DFT results

With r²SCAN, we obtain for pyrite-type MgTe2 [Pa-3] a mobility with 10¹⁹ holes per cm³ at 300 K by AMSET of 52 cm²/(V s).
Calculations on KNa2BN2 [I4/mmm, No. 139] with AMSET (r2SCAN's bands fitted to HSE06's, with spin-orbit coupling) yield a mobility with 10¹⁹ holes per cm³ at 300 K by AMSET of 2 cm²/(V s), a rate at which polar phonons scatter holes in the pure crystal at 300 K of 466.0 per ps and a share of polar phonons in the pure crystal's scattering of holes at 300 K of 94 %.
With r²SCAN, we obtain for HgBeGeSe4 [I-4, No. 82] a mobility with 10¹⁹ holes per cm³ at 300 K by AMSET of 78 cm²/(V s).